1T-IrTe2
functional: r2SCAN+D4
ρ_calc: 10.14 g/cm^3
energy relative to competing phases: 38 meV per atom
D(EF): 0.57 per eV per atom
experiment: density = 10.3 g/cm³ (X-ray density)

Pb2HfO6 (Pbcn)
functional: DFT-HSE06
formation energy from the elements: -1.69 eV atom⁻¹

Y9Co8Ga7 (Pm, #6)
functional: DFT-r2SCAN
magnetization M: 0.01 μ_B/atom

CuS2O7 (C2/c), (010) surface
functional: r2SCAN+U+rVV10
surface formation energy: 0.30 J m⁻²